DFT results

Crystal; Symmetry; Method; Remark; Result
CuPt-type In0.5Ga0.5P; -; r2SCAN meta-GGA; -; "polycrystalline shear modulus in the Voigt-Reuss-Hill approximation 42.74 GPa; E_Hill 107.8 GPa; elastic tensor component C11 137.0 GPa; elastic tensor component C12 45.62 GPa; elastic tensor component C13 39.55 GPa; elastic tensor component C33 156.2 GPa"
monoclinic ScInO3; C2/m, no. 12; MACE-MPA-0 (machine-learned potential); -; "polycrystalline shear modulus in the Voigt-Reuss-Hill approximation 46.94 GPa; E_Hill 126.0 GPa; highest zone-center phonon frequency of the computed cell 619.5 cm^-1; Poisson's ratio (Voigt–Reuss–Hill average) 0.342; longitudinal sound speed in the polycrystalline material 6.065 km s⁻¹; transverse elastic wave velocity in the polycrystal 2.973 km s⁻¹"
zincblende CdO; -; r2SCAN meta-GGA; -; "polycrystalline shear modulus in the Voigt-Reuss-Hill approximation 15.64 GPa; E_Hill 44.77 GPa; elastic tensor component C11 116.2 GPa; elastic tensor component C12 104.0 GPa; elastic tensor component C44 28.81 GPa; Poisson's ratio (Voigt–Reuss–Hill average) 0.431"
monoclinic In4Al4P4SbAs3; Cm, no. 8; SevenNet-l3i5 (machine-learned potential); -; "polycrystalline shear modulus in the Voigt-Reuss-Hill approximation 30.29 GPa; E_Hill 77.27 GPa; highest zone-center phonon frequency of the computed cell 382.7 cm^-1; mixing enthalpy with respect to Pm InAlPAs and Pm InAlPSb -0.605 meV/atom; Poisson's ratio (Voigt–Reuss–Hill average) 0.276; H_V (empirical estimate) 4.573 GPa"
rhombohedral NaLiTa2O6; R3, no. 146; MACE-MPA-0 (machine-learned potential); -; "polycrystalline shear modulus in the Voigt-Reuss-Hill approximation 36.39 GPa; E_Hill 93.25 GPa; elastic tensor component C11 200.7 GPa; elastic tensor component C12 90.25 GPa; elastic tensor component C13 18.81 GPa; elastic tensor component C33 80.12 GPa"
monoclinic In4Al2P3Sb3; Cm, no. 8; PET-MAD-S 1.6 (machine-learned potential); -; "polycrystalline shear modulus in the Voigt-Reuss-Hill approximation 26.02 GPa; E_Hill 67.50 GPa; Poisson's ratio (Voigt–Reuss–Hill average) 0.297; H_V (empirical estimate) 3.929 GPa"
orthorhombic TiV2C3; Immm, no. 71; PET-MAD-S 1.6 (machine-learned potential); -; "polycrystalline shear modulus in the Voigt-Reuss-Hill approximation 165.9 GPa; E_Hill 402.3 GPa; highest zone-center phonon frequency of the computed cell 693.8 cm^-1; mixing enthalpy with respect to Fm-3m TiC and Fm-3m VC -1.488 meV/atom; Poisson's ratio (Voigt–Reuss–Hill average) 0.212; longitudinal sound speed in the polycrystalline material 9.070 km s⁻¹"
rhombohedral ScIn3O6; R3, no. 146; DFT (PBEsol); -; "polycrystalline shear modulus in the Voigt-Reuss-Hill approximation 66.45 GPa; E_Hill 176.5 GPa; elastic tensor component C11 287.4 GPa; elastic tensor component C12 152.1 GPa"
Mo3SSe4Te; Cm; PET-OMat-S+D3(BJ) (machine-learned potential); -; "polycrystalline shear modulus in the Voigt-Reuss-Hill approximation 33.71 GPa; E_Hill 83.30 GPa; Poisson's ratio (Voigt–Reuss–Hill average) 0.236"
W4FeCoB4; C2/m; MACE-MPA-0 (machine-learned potential); -; "polycrystalline shear modulus in the Voigt-Reuss-Hill approximation 203.8 GPa; E_Hill 520.6 GPa; highest zone-center phonon frequency of the computed cell 684.8 cm^-1; mixing enthalpy with respect to Immm W2FeB2 and Immm W2CoB2 -2.704 meV/atom; Poisson's ratio (Voigt–Reuss–Hill average) 0.278; longitudinal sound speed in the polycrystalline material 6.815 km s⁻¹"
monoclinic Pd3PtGe2Si2; Pm, no. 6; PET-MAD-S 1.6 (machine-learned potential); -; "polycrystalline shear modulus in the Voigt-Reuss-Hill approximation 60.66 GPa; E_Hill 159.1 GPa; highest zone-center phonon frequency of the computed cell 339.4 cm^-1; mixing enthalpy with respect to Pmc21 Pt2GeSi and Pmc21 Pd2GeSi -15.85 meV/atom"
monoclinic MgCd2Hg3S6; Cm, no. 8; PET-OMAD-S (machine-learned potential); -; "polycrystalline shear modulus in the Voigt-Reuss-Hill approximation 15.73 GPa; E_Hill 43.31 GPa; highest zone-center phonon frequency of the computed cell 331.8 cm^-1; mixing enthalpy with respect to R3m CdHgS2 and R3m MgHgS2 -0.128 meV/atom; Poisson's ratio (Voigt–Reuss–Hill average) 0.376; longitudinal sound speed in the polycrystalline material 3.678 km s⁻¹"
SiGe7; P-43m; DFT (PBEsol); -; "polycrystalline shear modulus in the Voigt-Reuss-Hill approximation 49.14 GPa; E_Hill 120.0 GPa; mixing enthalpy (reference states: Si and Ge, both in space group Fd-3m) 8.149 meV/atom; Poisson's ratio (Voigt–Reuss–Hill average) 0.221; H_V (empirical estimate) 7.420 GPa; longitudinal sound speed in the polycrystalline material 5.276 km s⁻¹"
TaWMo10; I4/mmm; PET-OMAD-S (machine-learned potential); -; "polycrystalline shear modulus in the Voigt-Reuss-Hill approximation 93.90 GPa; E_Hill 251.0 GPa; highest zone-center phonon frequency of the computed cell 258.6 cm^-1; mixing enthalpy with respect to P4/mmm WMo5 and P4/mmm TaMo5 -3.526 meV/atom"
trigonal Ta2Nb2CN3; P3m1, no. 156; PET-OMat-S (machine-learned potential); -; "polycrystalline shear modulus in the Voigt-Reuss-Hill approximation 162.3 GPa; E_Hill 416.7 GPa; highest zone-center phonon frequency of the computed cell 702.8 cm^-1"
InGaAlAs3; P3m1; revPBE; doubtful; "polycrystalline shear modulus in the Voigt-Reuss-Hill approximation 30.61 GPa; E_Hill 77.12 GPa; elastic tensor component C11 98.04 GPa; elastic tensor component C12 36.89 GPa; elastic tensor component C13 25.33 GPa; elastic tensor component C33 110.2 GPa"